According to PET-OMAD-S (machine-learned potential), the (11-20) surface of B2CS [R3m] (5.8 Å film) has a γ_surf of 1.2 J/m^2.
At the GGA-PBEsol level, Al6VY (100) [I4mm] (10.0 Å thick film) shows a γ_surf of 1.4 J/m^2.
According to PET-OMat-S (machine-learned potential), As3Sn4 (10-11) [R-3m] (10.7 Å thick film) has a γ_surf of 0.4 J/m^2.
According to GGA-PBE, indium metal (111) [Im-3m] (6.6 Å thick film) has a γ_surf of 0.3 J/m^2. As measured, In (I4/mmm) has a mean surface energy of 0.63 J/m² (generally measured just below the melting point).
At the PET-OMat-S (machine-learned potential) level, the (010) surface of TiNbSiGe [Cm] (9.1 Å film) shows a γ_surf of 1.6 J/m^2.
At the PBEsol+D3(BJ) level, tetragonal silicon(IV) sulfide (110) (14.0 Å thick film) (remark: doubtful: it includes the strain energy of another functional's geometry) shows a γ_surf of 0.8 J/m^2.
According to WC, the (001) surface of galena (PbS) [Fm-3m] (17.7 Å film) (remark: doubtful: it includes the strain energy of another functional's geometry) has a γ_surf of 0.3 J/m^2.
According to revPBE, hafnium(IV) silicate (100) [Pmn2_1] (7.5 Å thick film) (remark: doubtful: it includes the strain energy of another functional's geometry) has a γ_surf of 0.9 J/m^2.